When Rb2HgTe (space group No. 225) is calculated with DFT (PBEsol), the frequency of the lowest Γ-point optical mode (negative values denote imaginary frequencies) is 33.45 cm^-1, the average high-frequency dielectric constant is 6.565, the directionally averaged long-wavelength refractive index is 2.562 and the signed birefringence (nε − nω) is 0.000.
When Zr3AuAl3Si2 (space group No. 189) is calculated with HSE12s+SOC, the cell volume per atom is 17.2 Å³ per atom.